{"formula": "Ga6NP2As3", "sg": "P3m1", "xc": "DFT-PBEsol", "enthalpy of formation [eV per atom]": -0.23}
{"formula": "Sc2AsN", "sg": "No. 123", "xc": "r²SCAN-L", "average volume per atom [Å³ per atom]": 16.2}
{"formula": "W3MoGeSi7", "sg": "No. 99", "xc": "PET-MAD-S 1.6 (machine-learned potential)", "average volume per atom [Å³ per atom]": 13.5}
{"formula": "CaLi2InS4", "sg": "I-42m", "xc": "vdW-DF-cx", "remark": "doubtful: it relaxed to a cell whose proportions differ from the given one's by over 8%", "electronic DOS in a window of about ±0.2 eV centered on the Fermi energy [states/eV per atom]": 0.854}
{"formula": "Hf2S3Te", "sg": "Pm", "xc": "rVV10", "bulk elastic modulus [GPa]": 32}
{"formula": "Mo3B4", "sg": "No. 71", "case": "fixed Ta3B4 cell", "xc": "DFT (LDA)", "electronic DOS in a window of about ±0.2 eV centered on the Fermi energy [states/eV per atom]": 0.518}
{"formula": "PbSnSSe", "sg": "No. 160", "case": "uniaxial strain ε = -0.8% along [1-100]", "xc": "DFT-r2SCAN", "length of lattice vector a [angstrom]": 4.215, "unit-cell parameter c [angstrom]": 41.95, "calculated density [g cm⁻³]": 6.706, "average nearest-neighbor distance ⟨d_NN⟩ [angstrom]": 2.859, "minimum first-shell distance around S [angstrom]": 2.749, "maximum distance from S to its first-shell neighbors [angstrom]": 3.144}
{"formula": "YRuGa", "sg": "No. 187", "xc": "HSE12s+SOC", "electronic DOS in a window of about ±0.2 eV centered on the Fermi energy [states/eV per atom]": 0.535, "average band velocity magnitude at E_F [10⁵ m/s]": 5.841}
{"formula": "TaNb7", "sg": "No. 123", "xc": "DFT-HSE06", "enthalpy of formation [eV per atom]": 0.00}
{"formula": "Ir3Si", "sg": "No. 123", "xc": "DFT-r2SCAN", "average volume per atom [Å³ per atom]": 13.6}
{"formula": "V3Mo5", "sg": "Im-3m", "xc": "DFT (LDA)", "electronic DOS in a window of about ±0.2 eV centered on the Fermi energy [states/eV per atom]": 0.526, "shear modulus (VRH average) [GPa]": 102.3, "VRH-averaged elastic modulus E [GPa]": 271.9, "elastic stiffness c11 [GPa]": 466.5, "elastic stiffness c12 [GPa]": 165.0, "elastic stiffness c44 [GPa]": 78.49}
{"formula": "Ag2AuCoO4", "sg": "No. 6", "xc": "r²SCANh", "remark": "doubtful: it relaxed to a cell whose proportions differ from the given one's by over 8%", "calculated E_gap [eV]": 1.94}